Calculated properties

LAK with a full core hole on r2SCAN geometries run on a-In–Ga–Zn–O with cation ratio In:Ga:Zn = 1:1:2, O atom (neighbours Ga at 1.87 Å (which has 4 O), Ga at 1.87 Å (4 O), Zn at 1.92 Å (4 O)), quenched configuration 7, free of defects, after an energy-lowering rearrangement, broadening width 1 eV, measured ZnO peak used as the energy calibration standard (remark: not checked against measurements; a learned potential made the glass) finished: σ_peak (O K-edge absorption, 1st of 2 peaks) = 1.17 Mb, maximum cross-section σ_max of O K-edge absorption peak 2 of 2 = 0.69 Mb
HSE run on Al on Ga's site with added H near the interface of amorphous Al2O3 on β-Ga2O3(-201), depth 2.3 Å in β-Ga2O3 (from interface 1) (remark: one site in one model; its depth differs with its charge) finished: total spin magnetisation in charge state +1 = 0.00 μ_B
r2SCAN+rVV10 run on bare β-Ga2O3(010), C atom (in C3H9Si; bonded to 3 H and Si; one of 3 alike) of reacted SiMe3Cl (split into C3H9Si (on O) and Cl (on Ga)), coverage 0.73 per nm² (remark: the surface is metastable, as it has a lower form; other products may be lower) finished: shortest C–H bond = 1.09 Å, length of the longest carbon–hydrogen bond = 1.10 Å, carbon–silicon bond length = 1.87 Å, vertical distance above the highest heavy atom of the adsorbate-free surface = 2.0 Å
r²SCAN run on CNb in Fm-3m, migration of the Ag interstitial finished: Bader atomic charge of silver in the transition-state configuration = 0.02 e, transition-state silver magnetic moment = 0 μ_B, relaxation volume at the saddle point = 26.1 Å3, minimum Ag-C distance at the transition state = 1.97 Å, minimum Ag-Nb distance at the transition state = 2.29 Å
RPBE//r2SCAN+rVV10 run on Br/Rh(100) with 10.5 Br atoms nm⁻² adsorbed on the originally clean surface, reaction Br(g) → Br(surface), lateral cell area of 1.15 nm² (remark: r2SCAN+rVV10 missed its lab check; a rebuilt layer, which a real surface needn't reach; r2SCAN+rVV10's magnetism here may be an artefact) finished: mean differential reaction energy over the range from zero to this coverage = -2.14 eV
TASK run on near-interface H_i at the GaN(0001)/HfO2 interface, N-face (000-1) GaN against a-HfO2, interface 2, 4.6 Å into the amorphous side, neighbours 1 O (charge +1) or 3 Hf (charge -1) (remark: one site in one model; a metastable level in HSE06; the H stays a proton, with its electrons on the stack's own atoms; not converged with the cell's size; the same calculation in HSE06 missed its lab check) finished: trap energy E_T − E_V for the 0/-1 transition, with respect to the GaN valence band = 1.21 eV
optB86b-vdW on r2SCAN geometries run on CTa in Fm-3m, Cd diffusion by exchange with a vacancy, occupying the C lattice site, associated with a missing C atom (remark: not checked against measurements) finished: solute–vacancy binding enthalpy at 0 K (positive when the pair is bound) = 0.11 eV
r2SCAN+rVV10 on rescaled rev-vdW-DF2 geometries run on migration of the N atom deeper into tetragonal MoSi2 at its Si-terminated (112) surface, 1.2 N nm⁻², initial state: lowest-energy site ≤ 2.15 Å deep, final state: lowest-energy site 2.15–4.3 Å deep (remark: not checked against measurements; not the effective barrier, as the route passes a lower minimum that would trap the atom) finished: saddle-point energy relative to the initial site, ZPE not included = 1.43 eV
DD-r2SCAN run on o-HfO2 in Pca2_1, substitutional N on the O site, 4-fold Hf-coordinated O site, mean distance 2.18 Å, total magnetic moment 1 μB for q = 0 and 0 μB for q = -1, metastable configuration for q = 0 (remark: such barriers missed their lab check, and real ones can be far lower) finished: classical electron capture barrier at charge 0 from the configuration coordinate diagram = 2.33 eV, E_b (Marcus), electron capture, q = 0 = 2.43 eV, hole capture barrier from Marcus theory (initial charge state -1) = 0.12 eV
r²SCAN run on TeZn in F-43m, under uniaxial tension along [100], all other stress components relaxed (remark: past the first instability in r2SCAN) finished: transverse strain perpendicular to the loading direction and to [010] at 45% tensile strain = -8.4 %, transverse strain perpendicular to the loading direction and to [010] at 47.5% tensile strain = -9.5 %
HSE06 + one-dimensional multiphonon theory run on rutile O2Ti, substitutional Hg on the Ti site, net magnetization 1 μB (q = -1), 0 μB (q = -2) (remark: one charge is never the lowest (negative U); depends on the cell's size; such values missed their lab check badly, and real capture can be far faster) finished: direct non-radiative multiphonon capture cross-section for electrons at 300 K, defect initially in charge state -1 = 1.6e-23 cm², direct non-radiative multiphonon capture cross-section for electrons at 150 K, defect initially in charge state -1 = 1.7e-24 cm², direct non-radiative multiphonon capture cross-section for electrons at 450 K, defect initially in charge state -1 = 1.6e-22 cm², electron capture coefficient C_n at 300 K by direct multiphonon capture, initial charge state -1 = 2e-16 cm³/s, E_a of the electron capture cross section around 300 K, defect initially in charge state -1 = 0.13 eV
HSE run on V_O + N near the interface of a-Al2O3 on a-InGaZnO4, 2.0 Å from interface 2 on the amorphous Al2O3 side (remark: one site in one model; a metastable level; the glass itself may hold the carrier; this method missed its lab check) finished: (+3/+2) charge transition level above the VBM of amorphous InGaZnO4 = 0.52 eV
harmonic transition-state theory on optB88-vdW//rev-vdW-DF2 run on reaction CoCp(CO)2* → CoCp(CO)* + CO* on Si-terminated CoSi2(111) precovered with 8.1 Cl per nm², simulation cell of 1.49 nm² in the surface plane (remark: the same calculation in rev-vdW-DF2 missed its lab check on clean surfaces' barriers; the surface itself rearranges; may be too fast, as any rise to the separated fragments isn't counted) finished: lg(k_fwd/s⁻¹) at 200 °C = -1.9, lg(k_fwd/s⁻¹) at 300 °C = 0.8, lg(k_fwd/s⁻¹) at 400 °C = 2.6, log10 of the probability of reaction per impinging gas molecule at 300 °C, provided the layer does not block it = -10.8
detailed balance with unit sticking on RPBE//rev-vdW-DF2 run on atomic Br adsorbed on Al-terminated D023-ZrAl3(110) (remark: the same calculation in rev-vdW-DF2 missed its lab check on binding energies) finished: log10 k_des (s⁻¹) at 200 °C = -19.9, log10 k_des (s⁻¹) at 300 °C = -14.0, log10 k_des (s⁻¹) at 400 °C = -9.9
r2SCAN+rVV10 run on (001)-oriented polar orthorhombic Hf0.5Zr0.5O2 (space group Pca2_1) between short-circuited nitrogen-terminated TiN(111) electrodes, 8 cation planes thick, ordered alloy, rock-salt TiN strained to fit the film, abrupt single-domain model, polarization counted from cubic fluorite, with 1 O removed for each outermost cation at its top interface, polarized away from the top interface (remark: the same calculation in HSE06 missed its lab check) finished: electron barrier height for polarization directed away from the interface = 2.25 eV, electron barrier Φ_e at the interface with positive bound polarization charge = 4.40 eV, hole Schottky barrier height with polarization pointing away from the interface = 2.45 eV, p-type SBH (polarization into the interface) = 0.30 eV
r²SCAN run on a-In–Ga–Zn–O with cation ratio In:Ga:Zn = 2:3:1, O atom (bonded to 2 In and 1 Ga; 2.52 Å from the defect) at an O vacancy holding two H (charge 0; as two H on metals; the missing O was bonded to 1 In, 2 Ga and 1 Zn; nearest metals Ga at 2.0 Å, Ga at 2.2 Å, In at 2.3 Å, Zn at 2.8 Å and Ga at 3.4 Å) (remark: not checked against measurements; a learned potential made the glass; with the core hole its sign may differ) finished: O 1s binding energy shift in the initial-state approximation, relative to the O mean in the pristine film = -0.11 eV, ΔE_B(O 1s, initial state) with respect to the same site in the defect-free cell = -0.07 eV
HSE run on missing Ge atom close to the GeO2/Ge(001) heterointerface, layer: amorphous GeO2, distance from interface 2: 0.1 Å, bonded atoms: 1 Ge + 3 O (remark: one site in one model; the carrier is trapped on other atoms nearby; this method missed its lab check) finished: isotropic Ge-73 hyperfine coupling constant of the atom with the largest spin density, charge state +1 = -201.2 MHz
CCSD(T)//ωB97X-D3(BJ) run on gas-phase ion-pair formation e⁻ + SiPhF3 → SiPhF2⁺ + F⁻ + e⁻ (remark: not checked against measurements) finished: 0 K thermochemical limit for the reaction = 10.80 eV
PBEsol + harmonic transition-state theory on rescaled r2SCAN geometries and vibrations run on Ti2CN in I41/amd, H migration by the interstitial mechanism, no tunneling, in the slowest direction, within the (001) plane (remark: not checked against measurements; most of the impurity would be trapped at vacancies, so a measured diffusivity would be lower) finished: base-10 logarithm of the diffusivity D (m²/s) at 100 °C = -11.6, base-10 logarithm of the diffusivity D (m²/s) at 400 °C = -9.3, base-10 logarithm of the diffusivity D (m²/s) at 800 °C = -8.2, log10 D_0 (D_0 in m²/s, T = 400 °C) = -6.4
r²SCAN run on cubic Y2O3 in Ia-3, N on O's site next to Si on Y's site, charge -2, on the Y site with 6 O at 2.25 to 2.33 Å (remark: such values missed their lab check) finished: O 1s binding energy shift relative to defect-free bulk in the initial-state approximation (single atom 4.0 Å from the defect centre) = -0.46 eV, O 1s binding energy shift relative to defect-free bulk in the initial-state approximation (single atom 4.1 Å from the defect centre) = -0.45 eV, O 1s binding energy shift relative to defect-free bulk in the initial-state approximation (single atom 4.2 Å from the defect centre) = -0.48 eV
harmonic transition-state theory on RPBE//rev-vdW-DF2 run on formation of 2 NH2* from N2H4* on Mo(110) at a precoverage of 4.5 N(CH3)2 nm⁻², simulation cell of 1.12 nm² in the surface plane (remark: the layer rearranges into a higher form than its reference, and a lower one may exist; the barrier may be too high, as the path starts above the reactants' lowest state; the reactant is unbound in this method, so this means little) finished: lg(k_fwd/s⁻¹) at 200 °C = -0.2, lg(k_fwd/s⁻¹) at 300 °C = 2.0, lg(k_fwd/s⁻¹) at 400 °C = 3.6
LAK on r2SCAN geometries run on am-In2O3, In atom (bonded to 6 O at 2.12 to 2.33 Å), defect-free, melt-quenched sample 5 (remark: such values missed their lab check, which had only other elements; a learned potential made the glass) finished: indium-115 quadrupolar coupling C_Q = 119 MHz
HSE06 on r2SCAN geometries run on amorphous In-Zn oxide (In:Zn = 1:3), O atom (bonded to 1 In and 3 Zn; 3.09 Å from the defect) at interstitial H (charge +1; as a hydroxyl; nearest metals Zn at 2.4 Å, Zn at 2.4 Å, Zn at 2.6 Å, In at 2.6 Å and In at 2.9 Å) (remark: such values missed their lab check; a learned potential made the glass; the sign means little, as η is near 1) finished: ¹⁷O C_Q = 1.67 MHz
r²SCAN run on N at the Σ5 (210)[001] symmetric tilt grain boundary in fcc Ag, one solute atom per 0.75 nm² (remark: only its sign was checked against measurements) finished: Rice-Wang change in cleavage work per impurity atom (negative when embrittling), impurity at its minimum-energy site on either cleaved surface = -0.11 eV, change in work of separation per unit area (solute at its most stable site on either fracture surface) = -0.02 J m⁻²